Calculated properties

When Mg3La3IrPd2 (P-62m) is calculated with PET-OMat-S (machine-learned potential), the arithmetic mean of the Voigt and Reuss shear moduli is 21.14 GPa, the E_VRH is 57.01 GPa, the elastic modulus C11 is 83.56 GPa, the elastic modulus C12 is 46.75 GPa, the elastic modulus C13 is 54.71 GPa and the elastic modulus C33 is 86.07 GPa.
When Nb6Ni7 mu phase is calculated with r2SCAN+rVV10, the formation energy per atom is -0.21 eV atom⁻¹.
We ran DFT-r2SCAN on VZnHgGa (Amm2) and found that its average volume per atom is 15.7 A^3/atom.
We ran DFT-PBEsol on AgRhSi2 (P2_1/m) and found that its formation energy per atom is -0.30 eV atom⁻¹.
We ran DFT-r2SCAN on ordered Hf0.5Zr0.5Si (P4/mmm) (under uniaxial strain of +3% in the [100] direction, other dimensions fixed) and found that its min. optical phonon freq. at Γ (imag. as negative) is 98.01 1/cm.
We ran DFT-HSE06 on Sr5N2Se2 (C2/m) (under biaxial strain of -3% in the (001) plane) and found that its average volume per atom is 25.5 A^3/atom.
We ran PET-OMat-S (machine-learned potential) on Hf3CdC (Cmcm) and found that its B_0 is 125 GPa.
We ran PET-OMAD-S (machine-learned potential) on Ba2MgAs2 (Ibam) and found that its arithmetic mean of the Voigt and Reuss shear moduli is 16.34 GPa, its E_VRH is 42.78 GPa, its Poisson's ratio from the Hill-averaged bulk and shear moduli is 0.309, its isotropic aggregate V_P is 3.521 km s⁻¹, its transverse elastic wave velocity in the polycrystal is 1.851 km s⁻¹ and its Debye temperature derived from elastic moduli is 195.7 K.
When SrCuO6I (P-31m) is calculated with MACE-MPA-0 (machine-learned potential), the transverse elastic wave velocity in the polycrystal is 1.814 km s⁻¹ and the Debye temperature derived from elastic moduli is 245.3 K.
When cesium hexachloroniobate(V) (F-43m) is calculated with DFT-HSE06, the computed smallest valence-to-conduction band gap at the same k-point is 3.544 eV, the arithmetic mean of the Voigt and Reuss shear moduli is 1.36 GPa, the E_VRH is 3.71 GPa, the elastic modulus C11 is 5.54 GPa, the elastic modulus C12 is 3.78 GPa and the elastic modulus C44 is 1.84 GPa.
We ran BEEF-vdW on ordered Cd0.6Zn0.4S0.4Te0.6 (Imm2) and found that its formation energy per atom is -0.53 eV atom⁻¹.
We ran DFT-r2SCAN on AuIn2 (Fm-3m) (+0.75% uniaxial strain along [111]) and found that its a is 6.578 angstrom, its volumetric mass density is 9.955 g/cm3, its mean distance to the closest neighbouring atom is 2.846 angstrom, its minimum distance from In to its nearest neighbors is 2.846 angstrom, its distance from In to its farthest first-shell neighbor is 2.856 angstrom and its strain averaged over the two transverse directions is -0.311 %. When unstrained AuIn2 (C1 (fluorite or antifluorite type), Fm-3m) is measured, a = 6.5 Å. When unstrained AuIn2 (Fm-3m) is measured, the density is 10.3 g/cm³.